DFT results

[PBEsol] Na1 Sb1 Se2 (R-3m), +1.5% (11-20) biaxial strain, out-of-plane dimension fixed (remark: without LO-TO splitting): ω_max(Γ) = 185 cm^-1
[PBEsol] cesium thallium gallium selenide (Cs2TlGaSe6) (Cm): formation energy per atom = -0.48 eV/atom
[HSE06] Pb3 S3 Se1 Zn1 (R3m): computed smallest direct gap = 0.908 eV
[r2SCAN] sodium tantalum bismuth oxide (Na2TaBiO6) (R3): static dielectric constant κ = 50.7
[PBEsol] B20 PtAl (P213), +3.6% uniaxial strain along [111] (remark: without LO-TO splitting): ω_max(Γ) = 342 cm^-1
[PBEsol] Br4 Cs2 I2 Te1 (C2/m) (remark: doubtful: it relaxed to a cell whose proportions differ from the given one's by over 8%; without LO-TO splitting): ω_max(Γ) = 188 cm^-1
[PBEsol] Bi2 Ge1 In4 S1 (I-42m): lowest zone-centre optic mode frequency (negative when imaginary) = 27.79 cm^-1
[PET-OMAD-S (machine-learned potential)] Zr-Nb-W compound ZrNbW4 (F-43m): formation energy per atom = -0.04 eV/atom
[r2SCAN] La-Ir-Zn compound LaIrZn (P-6m2): lattice parameter along the a axis = 4.333 angstrom, lattice parameter c = 4.057 angstrom, D_calc = 9.984 g/cm^3, mean NN distance = 2.741 angstrom, minimum first-shell distance around Ir = 2.501 angstrom, longest center-to-vertex distance in the Ir coordination polyhedron = 2.501 angstrom
[HSE06] Hg4 Se2 Te5 Zn3 (R3m), +1.6% equibiaxial strain in (11-20): energy difference ΔE with respect to the unstrained lattice = 4.158 meV per atom, average in-plane stress (tensile positive) = 1.325 GPa
[r2SCAN] 2H-SiC (P63mc), +2.4% shear strain between [11-20] and [1-100]: energy difference ΔE with respect to the unstrained lattice = 3.983 meV per atom, shear stress τ = 5.151 GPa
[SevenNet-l3i5 (machine-learned potential)] C1 N3 Nb1 Ti3 (P4/mmm): elastic tensor component C44 = 118.2 GPa, ν_VRH = 0.282, longitudinal wave velocity of the polycrystalline aggregate = 8.884 km/s, polycrystalline shear wave velocity = 4.893 km/s, elastic Debye temperature θ_D = 749.8 K
[HSE06] Al2 As2 Ga1 P1 (P3m1), +1.2% equibiaxial strain in (0001): V/N = 22.4 Å^3/atom
[CHGNet 0.3.0 (machine-learned potential)] D1a WNi4, +1% uniaxial strain parallel to [100] (remark: without LO-TO splitting): ω_max(Γ) = 216 cm^-1
[HSE06] sodium silver bromide (Na2AgBr3) (Immm), lattice fixed to that of Na2AgCl3: computed smallest direct gap = 4.465 eV
[optPBE-vdW] calcium indium aluminum chloride (CaInAlCl6) (P312): V/N = 29.4 Å^3/atom
[MS2] Mg-Pt-Cu-Sn compound MgPtCuSn (F-43m) (remark: doubtful: it includes the strain energy of another functional's geometry): formation energy per atom = -0.42 eV/atom
[PBEsol+D3(BJ)] Mg-Sn compound MgSn (P-6m2): D(E) averaged from about 0.2 eV below to about 0.2 eV above E_F = 0.441 states/eV per atom
[PBEsol] barium manganese zinc fluoride (BaMnZnF6) (P312): G_VRH = 19.49 GPa, aggregate Young's modulus Y (VRH) = 52.97 GPa, elastic tensor component C11 = 92.22 GPa, elastic tensor component C12 = 56.62 GPa, elastic tensor component C13 = 49.22 GPa, elastic tensor component C33 = 73.79 GPa
[r2SCAN] yttrium lutetium tungsten oxide (Y4Lu2WO12) (P-1): V/N = 13.3 Å^3/atom
[rev-vdW-DF2] sulphur (S) (C222_1), -0.75% equibiaxial strain in (001): energy difference ΔE with respect to the unstrained lattice = 0.508 meV per atom, average in-plane stress (tensile positive) = -0.207 GPa
[PBEsol] Cl2 F2 In1 K1 (P4/mmm): optical constant n at 193 nm = 1.701, optical extinction coefficient at a wavelength of 193 nm = 0.297, directionally averaged long-wavelength refractive index = 1.613, optical anisotropy Δn (n_e − n_o) = 0.167
[HSE06] Nb-Mo-Pt compound Nb2MoPt (Fm-3m): D(E) averaged from about 0.2 eV below to about 0.2 eV above E_F = 1.044 states/eV per atom, Fermi velocity averaged over the Fermi surface = 3.651 10⁵ m/s
[r2SCAN] Fe-Pd-Pt compound Fe4Pd3Pt (C222) (remark: doubtful: the result may have an error that comes from the set-up or the analysis): highest phonon frequency at q = 0 for the cell used in the calculation = 225.7 cm^-1
[r2SCAN+rVV10] PbAt2 (P63mc): V/N = 44.6 Å^3/atom
[PBEsol] B20 nickel monosilicide, +1.2% uniaxial strain parallel to [111]: lowest zone-centre optic mode frequency (negative when imaginary) = 114.8 cm^-1
[BLYP] VPd2Al (Fm-3m) (remark: not the ground state; doubtful: it includes the strain energy of another functional's geometry): formation energy per atom = -0.44 eV/atom
[MACE-MPA-0+D3(BJ) (machine-learned potential)] Bi2 Cl2 O1 Se1 (Cm) (remark: doubtful: the result may have an error that comes from the set-up or the analysis): highest phonon frequency at q = 0 for the cell used in the calculation = 387.6 cm^-1
[PBEsol] Br2 Cl4 Cs2 Hf1 (C2/m): lowest zone-centre optic mode frequency (negative when imaginary) = 33.14 cm^-1, direction-averaged optical dielectric constant = 3.253, directionally averaged long-wavelength refractive index = 1.804
[HISS+SOC] SrLaAsS (R3m): computed electronic band gap = 1.41 eV
[LDA] Ba1 Ca1 N2 Sb2 (P-4m2) (remark: doubtful): D(E) averaged from about 0.2 eV below to about 0.2 eV above E_F = 0.387 states/eV per atom
[r2SCAN+SOC] Ti2NbMoN4 (P-6m2): computed electronic band gap = 0.00 eV